Relaxed structures from a DFT study of interstitial H near the interface of orthorhombic Hf0.5Zr0.5O2(100) on amorphous Al2O3

They can include metastable forms and reference structures, such as a clean host or a free molecule. Learned potentials proposed many of the starting structures, and made any amorphous part.

A periodic cell (Al54HHf25O181Zr25, charge -1), relaxed in HSE06:
286
Lattice="11.3069 0 0 0.0483 11.343 0 0 0 24.4208" pbc="T T T"
O 7.109 3.963 0.039
O 6.197 1.603 0.089
O 3.614 8.176 0.123
O 7.538 8.667 0.104
O 4.474 10.786 0.093
O 1.372 3.388 0.165
O 4.699 4.496 0.229
O 8.625 6.1 0.169
O 10.077 10.064 0.4
O 8.986 2.187 0.503
O 11.132 6.449 0.513
O 1.801 10.988 0.522
Zr 6.408 11.12 0.941
Zr 1.911 1.638 1.131
Zr 8.866 4.246 1.147
Zr 4.144 6.387 1.057
Zr 11.105 8.297 1.23
Hf 1.077 5.065 1.418
Hf 5.539 3.051 1.465
Hf 7.555 7.211 1.504
Hf 3.247 9.739 1.463
Hf 9.871 0.618 1.554
O 3.776 1.839 1.798
O 8.15 10.969 1.957
O 10.647 4.059 2.075
O 1.538 8.621 2.071
O 5.927 6.188 2.233
O 9.45 7.932 2.42
O 0.418 1.153 2.489
O 2.797 5.656 2.519
O 5.088 10.23 2.461
O 7.307 3.424 2.554
O 6.052 1.235 2.708
O 3.857 8.017 2.736
O 1.625 3.416 2.79
O 8.368 5.677 2.796
O 10.545 10.313 2.889
O 0.381 6.439 3.081
O 7.1 8.559 3.092
O 2.651 10.966 3.113
O 9.401 1.791 3.208
O 4.882 3.966 3.208
Zr 4.348 0.649 3.729
Zr 8.787 9.666 3.708
Zr 11.149 2.905 3.781
Zr 2.114 7.447 3.788
Zr 6.592 5.144 3.865
Hf 7.566 1.857 4.079
Hf 3.079 4.102 4.116
Hf 9.888 6.388 4.074
Hf 5.332 8.668 4.088
Hf 0.806 10.913 4.108
O 3.205 2.043 4.63
O 0.966 8.883 4.649
O 7.743 11.136 4.63
O 10.034 4.361 4.663
O 5.464 6.64 4.696
O 0.164 1.305 5.125
O 2.425 5.847 5.11
O 9.23 8.124 5.085
O 4.705 10.412 5.115
O 6.953 3.551 5.172
O 5.827 1.313 5.384
O 1.337 3.564 5.417
O 8.114 5.849 5.373
O 3.572 8.146 5.381
O 10.407 10.39 5.463
O 8.865 2.053 5.82
O 4.37 4.327 5.826
O 11.148 6.602 5.797
O 6.648 8.887 5.789
O 2.114 11.119 5.826
Zr 1.963 1.806 6.417
Zr 8.763 4.103 6.412
Zr 4.242 6.388 6.41
Zr 11.026 8.652 6.415
Zr 6.525 10.92 6.401
Hf 9.997 0.641 6.74
Hf 5.501 2.898 6.749
Hf 0.974 5.17 6.725
Hf 7.782 7.445 6.712
Hf 3.274 9.723 6.748
O 6.098 6.294 7.239
O 3.788 1.753 7.311
O 10.593 4.016 7.3
O 1.549 8.627 7.295
O 8.326 10.866 7.321
O 0.474 1.142 7.732
O 7.272 3.438 7.735
O 2.74 5.705 7.679
O 9.543 7.979 7.759
O 5.064 10.238 7.794
O 8.466 5.699 7.973
O 3.917 7.987 7.997
O 6.146 1.183 8.054
O 1.62 3.43 8.077
O 10.656 10.236 8.056
O 0.4 6.326 8.438
O 7.193 8.558 8.434
O 9.425 1.805 8.484
O 4.912 4.021 8.476
O 2.707 10.842 8.499
Zr 6.657 5.179 9.002
Zr 2.143 7.413 9.012
Zr 4.397 0.614 9.069
Zr 11.127 2.905 9.069
Zr 8.868 9.731 9.095
Hf 0.847 10.842 9.326
Hf 7.631 1.859 9.424
Hf 3.12 4.03 9.389
Hf 9.909 6.401 9.358
Hf 5.414 8.608 9.404
O 5.43 6.572 9.803
O 0.963 8.839 9.926
O 3.211 2 9.96
O 10.054 4.375 9.979
O 7.74 11.187 9.984
O 2.539 5.788 10.202
O 0.217 1.238 10.294
O 7.083 3.613 10.303
O 9.331 8.136 10.414
O 8.09 5.914 10.536
O 4.777 10.367 10.505
O 3.578 8.102 10.646
O 5.759 1.375 10.738
O 10.335 10.457 10.657
O 1.323 3.555 10.785
O 6.819 8.921 10.998
O 11.156 6.623 11.142
O 8.891 2.012 11.184
O 4.43 4.247 11.207
O 2.134 10.983 11.19
Zr 1.851 1.625 11.55
Zr 8.62 4.169 11.649
Zr 4.162 6.298 11.599
Zr 11.065 8.759 11.673
Zr 6.541 10.875 11.717
Hf 0.78 5.133 12.045
Hf 7.915 7.435 11.973
Hf 3.402 9.576 12.098
Hf 9.996 0.618 12.22
Hf 5.292 2.733 12.262
O 5.935 6.871 12.322
O 10.431 4.098 12.652
O 2.512 5.853 12.716
O 1.555 8.555 12.719
O 8.455 10.67 12.743
O 3.391 2.008 12.786
O 7.086 3.374 12.949
O 0.369 1.652 12.957
O 8.291 5.699 13.075
O 11.137 10.352 13.125
O 6.108 0.911 13.233
O 9.705 8.08 13.157
O 5.22 9.816 13.177
O 3.833 7.752 13.409
O 7.391 8.252 13.829
O 9.416 1.985 13.944
Al 5.634 7.818 13.875
O 2.875 10.444 13.901
Al 10.955 3.011 13.979
O 1.342 3.873 13.997
O 0.376 6.309 13.981
Al 2.143 7.156 13.954
Al 8.712 9.451 14.111
Al 2.861 2.922 14.235
O 4.387 3.814 14.164
Al 1.21 9.914 14.193
Al 7.888 2.73 14.363
Al 7.649 5.776 14.719
O 5.889 6.103 14.766
Al 6.402 0.3 14.854
Al 10.349 7.276 14.88
Al 4.213 9.932 14.998
Al 4.42 5.219 15.189
O 1.537 8.389 15.221
O 7.789 10.531 15.277
O 8.017 4.16 15.401
Al 0.854 5.16 15.447
O 2.708 5.891 15.354
O 10.034 9.043 15.431
O 6.989 1.792 15.502
O 2.42 1.998 15.55
O 5.29 8.533 15.482
O 10.735 3.979 15.57
O 8.856 6.625 15.716
O 0.779 10.946 15.655
O 5.065 11.286 15.823
H 11.239 6.609 16.163
Al 1.679 0.856 16.515
O 3.222 9.872 16.508
Al 9.307 4.045 16.626
Al 11.011 9.945 16.601
O 4.436 4.902 16.941
Al 2.174 8.571 16.902
Al 6.125 8.151 16.989
Al 8.227 10.304 16.968
Al 7.32 1.988 17.192
O 9.072 2.36 17.235
O 1.234 5.067 17.311
O 6.628 6.47 17.424
O 7.854 8.638 17.355
Al 2.921 5.617 17.532
Al 4.324 10.945 17.493
O 9.829 10.922 17.454
O 0.495 1.397 17.742
Al 8.543 6.877 17.651
O 7.331 0.3 17.779
O 3.053 7.35 17.783
O 0.694 9.106 17.803
O 2.77 0.552 17.879
O 6.43 3.216 17.901
Al 5.938 4.861 17.892
O 5.323 9.39 17.934
O 8.912 5.078 17.988
Al 10.129 1.25 18.126
O 10.279 7.092 18.377
Al 0.219 5.808 18.589
O 5.054 0.28 18.992
Al 1.638 1.056 19.186
O 3.128 5.331 19.347
Al 11.335 8.294 19.326
Al 6.88 0.086 19.482
O 1.204 6.958 19.504
Al 4.976 9.198 19.619
O 10.15 2.048 19.744
O 5.856 4.936 19.662
O 7.942 6.812 19.742
O 1.651 2.808 19.773
O 10.816 4.681 19.753
Al 3.038 7.228 19.77
Al 9.019 5.138 19.94
O 4.964 7.464 19.885
O 3.205 9.182 19.853
O 0.523 11.168 19.998
O 8.692 0.126 20.14
O 9.827 8.904 20.155
O 4.425 2.821 20.33
O 8.112 3.682 20.317
Al 3.023 3.859 20.266
Al 6.284 6.452 20.35
Al 4.442 1.065 20.436
O 6.765 1.628 20.358
Al 0.036 3.151 20.393
O 6.377 9.999 20.365
O 2.762 0.523 20.52
Al 6.256 3.377 20.454
Al 8.559 1.942 20.643
Al 10.223 10.591 20.674
Al 2.043 10.221 20.754
O 0.824 8.911 20.979
Al 8.887 7.692 21.131
O 9.315 5.991 21.557
O 3.028 7.159 21.827
O 4.995 0.292 21.97
O 2.477 4.277 21.952
O 7.737 8.713 22.043
O 0.169 2.731 22.112
O 6.403 6.257 22.088
Al 6.314 10.287 22.114
O 6.2 3.534 22.274
O 8.701 2.061 22.415
Al 0.256 8.105 22.419
O 2.774 10.083 22.426
O 10.295 10.548 22.428
O 0.456 6.346 22.454
O 5.29 8.887 22.575
Al 2.113 5.891 22.655
Al 3.586 8.542 22.812
Al 1.744 2.958 22.912
O 9.855 7.974 22.911
Al 3.626 0.135 23.099
Al 6.591 7.779 23.118
Al 10.047 5.994 23.286
O 2.702 1.589 23.386
Al 7.25 2.511 23.372
Al 10.153 2.46 23.428
Al 6.044 4.989 23.409
Al 8.842 9.569 23.416
O 7.411 10.857 23.409
O 10.025 4.219 23.775
O 0.804 8.927 23.843
Al 0.234 10.666 23.833
O 11.124 1.085 24.235
O 5.92 6.687 24.342
O 2.422 5.826 24.381

A periodic cell (Al108HHf50O362Zr50, charge +1), relaxed in HSE06:
571
Lattice="11.3553 11.343 0 -11.2586 11.343 0 0 0 24.4208" pbc="T T T"
O -7.69 8.169 0.12
O 3.624 8.176 0.112
O -3.768 8.663 0.1
O 7.534 8.674 0.099
O -6.824 10.772 0.099
O 4.484 10.775 0.086
O -5.05 12.938 0.102
O 6.257 12.934 0.105
O -4.147 15.308 0.068
O 7.158 15.306 0.073
O 1.397 3.391 0.182
O -2.675 6.102 0.173
O 1.432 14.731 0.17
O -6.556 15.836 0.232
O 4.748 15.828 0.228
O -2.628 17.446 0.171
O -1.231 10.07 0.39
O 10.072 10.072 0.39
O -0.17 6.453 0.516
O -9.503 10.988 0.521
O 1.803 10.988 0.523
O -2.293 13.526 0.483
O 8.998 13.522 0.465
O -0.123 17.801 0.517
Zr -4.897 11.11 0.943
Zr 6.407 11.107 0.944
Zr 4.146 6.383 1.052
Zr -9.345 12.976 1.141
Zr 1.958 12.977 1.134
Zr 4.196 17.72 1.051
Zr -2.438 4.253 1.15
Zr -0.206 8.309 1.222
Zr -2.39 15.592 1.151
Zr -0.16 19.655 1.231
Hf 1.079 5.063 1.42
Hf 1.125 16.406 1.417
Hf -3.754 7.212 1.501
Hf -8.063 9.73 1.462
Hf 3.243 9.732 1.455
Hf -1.392 11.959 1.549
Hf 9.91 11.962 1.549
Hf -5.718 14.386 1.466
Hf 5.586 14.383 1.466
Hf -3.705 18.556 1.5
O -7.48 13.171 1.812
O 3.823 13.168 1.807
O -3.154 10.959 1.962
O 8.151 10.959 1.96
O -0.659 4.044 2.075
O 1.534 8.609 2.07
O -0.612 15.394 2.08
O 1.58 19.958 2.077
O -5.384 6.191 2.236
O 5.926 6.19 2.236
O -1.858 7.927 2.42
O -1.813 19.272 2.419
O 0.409 1.147 2.492
O 2.797 5.648 2.522
O -6.225 10.222 2.469
O 5.08 10.221 2.46
O 0.461 12.491 2.49
O 2.841 16.994 2.522
O -3.953 14.762 2.567
O 7.351 14.761 2.57
O -7.457 8.01 2.738
O 3.851 8.008 2.734
O -5.205 12.566 2.71
O 6.098 12.564 2.71
O 1.622 3.406 2.794
O -2.944 5.673 2.796
O 1.67 14.751 2.791
O -2.894 17.018 2.799
O -0.757 10.3 2.874
O -0.712 21.645 2.875
O 0.379 6.416 3.095
O -4.21 8.553 3.098
O 7.096 8.555 3.096
O -8.663 10.958 3.115
O 2.644 10.954 3.113
O 0.425 17.765 3.096
O -1.864 13.125 3.206
O 9.438 13.128 3.201
O -6.378 15.302 3.215
O 4.925 15.302 3.213
Zr -2.517 9.66 3.7
Zr 8.788 9.659 3.703
Zr -6.914 11.984 3.722
Zr 4.388 11.984 3.719
Zr -0.164 2.896 3.777
Zr 2.107 7.435 3.782
Zr -0.115 14.239 3.777
Zr 2.157 18.778 3.784
Zr -4.721 5.136 3.858
Zr -4.67 16.477 3.86
Hf 3.072 4.09 4.112
Hf -1.426 6.378 4.071
Hf -5.982 8.658 4.083
Hf 5.324 8.654 4.081
Hf -10.508 10.901 4.1
Hf 0.801 10.903 4.098
Hf -3.7 13.192 4.075
Hf 7.603 13.194 4.075
Hf 3.118 15.436 4.112
Hf -1.376 17.717 4.075
O -3.571 11.124 4.634
O 7.734 11.125 4.632
O -8.066 13.374 4.635
O 3.239 13.376 4.632
O -1.292 4.349 4.667
O -5.855 6.625 4.705
O 5.459 6.624 4.707
O 0.957 8.87 4.652
O -1.239 15.691 4.672
O 1.003 20.211 4.656
O 0.152 1.289 5.127
O 2.417 5.834 5.121
O -2.087 8.112 5.087
O -6.613 10.399 5.12
O 4.696 10.396 5.112
O 0.203 12.633 5.125
O 2.463 17.178 5.123
O -2.039 19.452 5.087
O -4.316 14.885 5.183
O 6.986 14.888 5.186
O 1.318 3.554 5.409
O -3.209 5.84 5.378
O -7.748 8.133 5.384
O 3.563 8.128 5.383
O -0.919 10.377 5.447
O -5.443 12.646 5.377
O 5.859 12.648 5.374
O 1.366 14.898 5.415
O -3.156 17.179 5.388
O 10.388 10.375 5.452
O -0.173 6.588 5.804
O -4.675 8.872 5.798
O 6.633 8.869 5.8
O -9.209 11.102 5.833
O 2.1 11.103 5.829
O -2.405 13.386 5.824
O 8.898 13.386 5.821
O -6.904 15.654 5.84
O 4.397 15.656 5.838
O -0.125 17.928 5.813
Zr -2.563 4.096 6.404
Zr 4.23 6.37 6.403
Zr -0.297 8.639 6.399
Zr -4.792 10.906 6.386
Zr 6.508 10.906 6.381
Zr -9.305 13.135 6.401
Zr 2 13.136 6.402
Zr -2.509 15.43 6.411
Zr 4.276 17.717 6.4
Zr -0.248 19.978 6.401
Hf 0.965 5.157 6.713
Hf -3.543 7.433 6.71
Hf -8.046 9.707 6.741
Hf 3.259 9.704 6.736
Hf -1.276 11.966 6.724
Hf 10.026 11.968 6.722
Hf -5.761 14.224 6.74
Hf 5.535 14.227 6.738
Hf 1.009 16.494 6.726
Hf -3.498 18.772 6.709
O -0.73 4.008 7.302
O -5.231 6.281 7.256
O 6.077 6.285 7.263
O 1.535 8.605 7.302
O -2.993 10.843 7.32
O 8.312 10.835 7.314
O -7.476 13.076 7.307
O 3.827 13.077 7.307
O -0.682 15.351 7.318
O 1.579 19.956 7.312
O 0.456 1.12 7.737
O 2.731 5.677 7.701
O 0.504 12.47 7.732
O 2.777 17.027 7.707
O -1.784 7.968 7.761
O -6.255 10.219 7.8
O 5.05 10.213 7.791
O -3.997 14.769 7.755
O 7.304 14.768 7.758
O -1.737 19.306 7.762
O 1.607 3.402 8.044
O -2.861 5.685 7.986
O -7.406 7.97 8.002
O 3.898 7.967 8.008
O -0.662 10.215 8.038
O -5.111 12.51 8.042
O 6.185 12.504 8.032
O -2.815 17.027 8.003
O 1.656 14.748 8.063
O -0.622 21.556 8.05
O 0.383 6.312 8.444
O -4.138 8.533 8.454
O 7.173 8.535 8.468
O -8.611 10.819 8.509
O 2.694 10.823 8.496
O -1.848 13.132 8.484
O 9.449 13.137 8.473
O -6.351 15.341 8.489
O 4.949 15.343 8.486
O 0.43 17.655 8.46
Zr -0.206 2.89 9.027
Zr -4.688 5.181 9.006
Zr 2.118 7.395 9.003
Zr -6.856 11.932 9.043
Zr 4.433 11.93 9.041
Zr -4.633 16.509 9.012
Zr 2.186 18.727 8.999
Zr -2.459 9.726 9.082
Zr 8.842 9.717 9.072
Zr -0.146 14.215 9.054
Hf 3.1 4.008 9.348
Hf -1.422 6.412 9.346
Hf -10.477 10.813 9.294
Hf 0.829 10.821 9.297
Hf -1.378 17.739 9.346
Hf -5.92 8.593 9.408
Hf 5.379 8.579 9.402
Hf -3.643 13.206 9.421
Hf 7.636 13.224 9.389
Hf 3.152 15.353 9.371
O 5.384 6.544 9.836
O -5.937 6.555 9.832
O 0.945 8.82 9.924
O -8.058 13.314 9.929
O 3.259 13.321 9.947
O 0.99 20.141 9.928
O -1.225 4.393 9.996
O -3.583 11.185 9.985
O 7.752 11.193 9.972
O -1.169 15.733 10.014
O 2.461 5.736 10.224
O 2.498 17.085 10.242
O 0.166 1.202 10.298
O 0.263 12.543 10.299
O -4.2 14.954 10.336
O 7.067 14.958 10.341
O -2.004 8.134 10.418
O -1.958 19.468 10.426
O -3.245 5.913 10.539
O 4.767 10.337 10.504
O -6.569 10.354 10.523
O -0.988 10.446 10.634
O -3.188 17.256 10.572
O 1.305 3.484 10.698
O -7.789 8.082 10.673
O 3.535 8.069 10.667
O 10.367 10.417 10.666
O -5.513 12.709 10.728
O 5.802 12.702 10.704
O 1.368 14.828 10.729
O -4.528 8.915 11.007
O 6.789 8.898 11.049
O 8.939 13.428 11.126
O -0.183 6.625 11.172
O -9.238 10.922 11.212
O 2.136 10.93 11.193
O -2.351 13.385 11.166
O -6.903 15.567 11.236
O 4.411 15.596 11.235
O -0.148 17.979 11.209
Zr -9.372 12.913 11.498
Zr 1.931 12.904 11.532
Zr -2.696 4.205 11.643
Zr 4.082 6.265 11.617
Zr 4.145 17.641 11.638
Zr -0.181 20.059 11.621
Zr -0.243 8.766 11.651
Zr -4.787 10.875 11.707
Zr 6.537 10.881 11.687
Zr -2.63 15.511 11.664
Hf 0.78 5.052 11.874
Hf 0.849 16.398 11.893
Hf -3.435 7.441 11.966
Hf 10.076 12.066 12.04
Hf -3.395 18.762 11.97
Hf -7.911 9.561 12.133
Hf 3.409 9.553 12.117
Hf -1.244 11.964 12.18
Hf 5.379 14.089 12.216
O -5.411 6.857 12.342
Hf -5.945 14.069 12.257
O 5.89 6.792 12.354
O -0.87 4.127 12.649
O 8.492 10.775 12.646
O 2.335 5.926 12.714
O -2.862 10.696 12.715
O -0.806 15.485 12.666
O 2.378 17.319 12.723
O 1.503 8.539 12.79
O -7.865 13.28 12.764
O 3.473 13.327 12.759
O 1.498 19.942 12.839
O 0.4 1.645 12.894
O 0.441 12.999 12.927
O -4.161 14.738 12.968
O 7.155 14.735 12.958
O -3.001 5.724 13.097
O -1.629 8.093 13.129
O -0.181 10.363 13.11
O -2.932 17.077 13.122
O -6.108 9.816 13.191
O 5.219 9.829 13.203
O -5.15 12.264 13.223
O 6.19 12.261 13.191
O -1.647 19.52 13.175
O -0.29 21.729 13.299
O -7.502 7.734 13.424
O 3.789 7.69 13.431
O -3.925 8.285 13.82
O -1.856 1.964 13.857
Al -0.335 2.981 13.933
O 1.352 3.87 13.878
Al -5.678 7.809 13.896
O 2.88 10.433 13.899
O -8.441 10.452 13.925
O -1.825 13.329 13.902
Al -0.286 14.335 13.948
O 1.421 15.237 13.9
Al 2.083 7.146 14.045
Al 5.513 7.6 13.954
O 7.266 8.041 13.969
Al 9.341 9.888 13.982
Al -2.626 9.517 14.084
O 4.464 15.148 14.132
Al 2.163 18.515 14.075
Al 2.843 2.861 14.181
Al 1.21 9.905 14.192
Al 2.941 14.254 14.184
O -6.871 15.06 14.153
Al 7.992 14.051 14.331
Al 1.26 21.252 14.266
Al -3.336 14.076 14.364
O 0.307 6.364 14.475
H 7.389 8.81 14.548
O 0.349 17.746 14.488
Al -1.132 7.355 14.739
Al -3.621 5.714 14.754
O 5.874 5.963 14.811
O -5.372 6.079 14.791
Al 6.539 11.584 14.775
Al -3.592 17.09 14.767
Al -1.108 18.705 14.764
Al -4.849 11.67 14.851
Al 4.253 9.928 14.977
Al -7.093 9.953 15.033
O 7.935 10.419 15.142
Al 4.428 5.064 15.242
Al 4.525 16.517 15.204
O 2.747 5.773 15.344
O 1.594 8.415 15.29
O -3.517 10.552 15.275
O 2.81 17.162 15.339
O 1.703 19.767 15.329
O -3.189 4.106 15.408
Al 0.966 4.945 15.407
O -1.263 9.051 15.4
O -3.151 15.488 15.415
Al 1.021 16.326 15.405
O -6.036 8.522 15.498
O 5.257 8.459 15.505
O 7.165 13.044 15.453
O -4.244 13.151 15.498
O 2.393 13.436 15.535
O -1.059 20.384 15.454
O -0.495 3.842 15.586
O 0.788 10.964 15.634
O -8.994 13.491 15.578
O -0.44 15.224 15.587
O -2.393 6.599 15.724
O -10.493 10.978 15.694
O 5.175 11.245 15.787
O -6.235 11.328 15.816
O -2.35 17.95 15.757
O 3.271 9.935 16.497
Al 1.727 12.229 16.498
O -8.042 9.94 16.568
Al -0.274 9.953 16.588
Al -9.619 12.28 16.561
Al -1.924 3.936 16.677
Al -1.877 15.329 16.657
Al -0.153 21.302 16.685
Al 2.238 8.641 16.942
Al 8.26 10.243 16.912
O 4.41 4.84 16.992
Al -5.177 8.14 17.005
Al 6.087 8.108 17.038
Al -3.081 10.294 16.968
O 4.494 16.227 16.953
Al 2.318 19.966 16.993
O 1.161 5.223 17.229
Al -3.909 13.322 17.193
Al 7.406 13.283 17.154
O 1.231 16.572 17.229
O -2.21 2.283 17.325
O -3.441 8.618 17.326
O 7.837 8.596 17.308
O -2.158 13.665 17.266
O -4.647 6.444 17.425
O -1.474 10.893 17.447
O 9.832 10.852 17.447
O -4.625 17.77 17.434
Al 2.907 5.651 17.513
Al -6.953 11.018 17.512
Al 4.377 10.986 17.472
Al 2.984 16.982 17.514
Al -2.739 6.867 17.661
O 7.366 11.572 17.691
O 0.543 12.715 17.745
Al -2.7 18.206 17.694
O 0.442 1.334 17.817
O 3.11 7.374 17.765
O 0.744 9.169 17.809
O -3.932 11.633 17.767
O 2.863 11.962 17.838
O 6.513 14.548 17.785
O 3.176 18.697 17.803
O -5.941 9.414 17.941
O 5.338 9.403 17.944
O -8.457 12.012 17.87
O -4.795 14.559 17.885
Al -5.335 16.176 17.927
Al 6.004 16.175 17.891
O 0.839 20.494 17.881
O -2.283 5.067 17.982
O -2.251 16.414 17.994
O -0.974 7.165 18.247
Al -1.124 12.54 18.188
Al 10.125 12.475 18.315
O -0.914 18.49 18.274
Al 0.202 5.859 18.588
Al 0.27 17.18 18.603
O -6.182 11.656 19.006
O 5.14 11.665 18.97
Al -9.609 12.427 19.208
Al 1.709 12.406 19.162
O 3.111 5.349 19.327
Al 0.055 8.34 19.303
O 3.17 16.66 19.322
Al 0.116 19.651 19.343
Al 6.954 11.446 19.415
O 1.221 7 19.471
Al -4.36 11.44 19.479
O 1.278 18.308 19.51
Al -6.296 9.191 19.622
Al 5.012 9.206 19.634
O -3.313 6.789 19.721
O 5.928 16.245 19.658
O -5.395 16.266 19.69
O -3.268 18.141 19.716
O -1.091 2.145 19.816
O 1.689 2.844 19.769
O -0.444 4.753 19.793
Al 3.059 7.241 19.774
O -1.07 13.423 19.763
O 1.73 14.158 19.755
O -0.4 16.048 19.775
Al 3.121 18.561 19.788
O -6.301 7.452 19.878
O 5.009 7.468 19.87
O -8.071 9.178 19.859
O 3.237 9.187 19.856
O 8.897 11.544 19.911
Al -2.255 5.139 19.965
O -10.762 11.176 20.018
O 0.538 11.174 19.984
Al -2.206 16.462 19.963
O -1.463 8.894 20.146
O -2.506 11.49 20.065
O -1.415 20.237 20.149
O -3.187 3.71 20.323
Al 3.064 3.881 20.267
Al -4.986 6.425 20.338
O 6.434 10.035 20.346
O 6.894 12.964 20.33
O -3.13 15.027 20.32
Al 3.104 15.197 20.263
Al 0.103 3.226 20.435
Al 6.319 6.445 20.35
O -4.904 10.013 20.369
Al 4.502 12.405 20.426
O -4.456 12.967 20.375
O -6.804 14.173 20.356
O 4.511 14.161 20.352
Al 0.129 14.509 20.406
O -8.481 11.871 20.522
O 2.829 11.863 20.489
Al -6.803 12.417 20.455
Al -4.977 14.712 20.5
Al 6.333 14.708 20.511
Al -2.664 13.294 20.644
Al 8.665 13.341 20.634
Al -1.058 10.587 20.669
Al 10.266 10.579 20.669
Al -9.236 10.223 20.76
Al 2.061 10.229 20.75
O 0.836 8.928 20.975
O 0.883 20.265 20.99
Al -2.395 7.693 21.146
Al -2.345 19.033 21.152
O -1.984 5.992 21.578
O -1.93 17.329 21.565
O 3.043 7.17 21.811
O 3.095 18.498 21.817
O 2.554 15.623 21.945
O 2.52 4.297 21.955
O -3.561 8.702 22.037
O 7.746 8.711 22.032
O -6.255 11.635 21.979
O 5.054 11.637 21.954
O 0.227 2.773 22.142
O -4.887 6.234 22.079
Al -4.989 10.29 22.119
Al 6.326 10.301 22.104
O 0.253 14.088 22.121
O -4.826 17.598 22.087
O 6.305 14.841 22.311
O -5.013 14.866 22.305
Al 0.27 8.115 22.414
O -8.518 10.082 22.431
O 2.786 10.096 22.421
O -1.007 10.555 22.42
O 10.275 10.562 22.419
O -2.521 13.4 22.411
O 8.798 13.394 22.399
Al 0.321 19.446 22.427
O 0.471 6.357 22.45
O 5.301 8.893 22.542
O 0.518 17.69 22.456
O -6.004 8.88 22.566
Al 2.129 5.906 22.654
Al 2.176 17.232 22.652
Al -7.705 8.54 22.811
Al 3.598 8.554 22.804
Al 1.802 2.982 22.934
O -1.438 7.982 22.91
Al 1.825 14.311 22.921
O -1.394 19.321 22.902
Al -4.708 7.765 23.108
Al 6.594 7.782 23.111
Al -7.62 11.476 23.111
Al 3.694 11.484 23.098
Al -1.244 6 23.299
Al -1.198 17.337 23.298
Al -1.116 2.471 23.418
Al -2.463 9.57 23.413
Al 8.841 9.577 23.411
O -3.885 10.856 23.407
O 7.422 10.865 23.395
O -8.529 12.938 23.404
O 2.77 12.935 23.39
Al -3.952 13.839 23.416
Al -1.078 13.809 23.424
Al 7.382 13.826 23.438
Al -5.197 16.326 23.418
Al 6.109 16.312 23.415
O -1.273 4.221 23.787
O 0.812 8.935 23.84
Al 0.239 10.673 23.827
O -1.222 15.563 23.786
O 0.851 20.282 23.845
Al 0.281 22.019 23.831
O -0.179 1.094 24.241
O -0.128 12.435 24.241
O -5.381 6.674 24.335
O 5.923 6.687 24.337
O 2.425 5.831 24.382
O 2.473 17.163 24.379
